KLaTi2O6 in C2/m by DD-r2SCANH → calculated largest gap near E_F 6.574 eV, calculated E_LUMO − E_HOMO 6.574 eV
ScSnF5 in C2/c, neutral fluorine vacancy (VF) (next to 1 Sc and 1 Sn), calculated in a cell of 28 atoms by HSE → calculated largest gap near E_F 2.572 eV, calculated E_LUMO − E_HOMO 1.615 eV, total magnetic moment per cell 1 Bohr magnetons, maximum atom-resolved spin moment 0.130 Bohr magnetons
Zn7S4Se3 in R3, iodine dopant on a selenium site (ISe), 1-in-6 replacement by r2SCAN+D3(BJ) → calculated largest gap near E_F 2.253 eV, calculated E_LUMO − E_HOMO 0.000 eV
HfSn3O8 in Cm by GW (G₀W₀@HSE06) → calculated largest gap near E_F 4.884 eV, calculated E_LUMO − E_HOMO 4.884 eV
Cs4HClBr2 in P2/m by HSEsol → calculated largest gap near E_F 4.213 eV, calculated E_LUMO − E_HOMO 4.213 eV
InAl5As5Sb in Cm, neutral hydrogen at an interstitial site (H_{i}), calculated in a cell of 36 atoms by WC → calculated largest gap near E_F 0.839 eV, calculated E_LUMO − E_HOMO 0.000 eV
ZrPd2O6 in P-31m, Pt substituting for Pd, 1 in 6 by mBEEF → calculated largest gap near E_F 1.516 eV, calculated E_LUMO − E_HOMO 1.516 eV
KSnFBr2 in P21/m, neutral fluorine interstitial (F_{i}), calculated in a cell of 30 atoms by RS-DDH → calculated largest gap near E_F 2.573 eV, calculated E_LUMO − E_HOMO 1.714 eV, total magnetic moment per cell 1 Bohr magnetons, maximum atom-resolved spin moment 0.278 Bohr magnetons